Task: estimate the r²SCAN result for MgZr₃O in Pm3̄m, no. 221.
Answer: rigidity modulus 24.3 GPa, Young's modulus (Y) 68.4 GPa, Poisson ratio 0.41, D_calc 5.70 g/cm^3, incompressibility K 123 GPa and A_U 1.6

Q: What does r²SCAN+rVV10 give for Rb2ZnI4 in P21/m?
A: The average atomic basin volume of rubidium from Bader analysis is 30.4 Å³, the average atomic basin volume of zinc from Bader analysis is 15.2 Å³ and the average atomic basin volume of iodine from Bader analysis is 54.3 Å³.

Q: What does r²SCAN+U give for Li₂MgCrF₆ in P1, no. 1?
A: The nearest-neighbour Li–F distance is 1.86 Å, the nearest-neighbour Mg–F distance is 1.96 Å and the nearest-neighbour Cr–F distance is 1.98 Å.

Task: estimate the r²SCAN+rVV10 result for KAgS in Pnma, no. 62.
Answer: ratio of bulk to shear moduli (K/G) 2.62, compressional wave velocity 2.78 km s⁻¹, v_t 1.40 km s⁻¹, mean sound velocity v_m 1.57 km s⁻¹, Debye temperature T_D 150 K and minimum phonon thermal conductivity 0.32 W/(m K)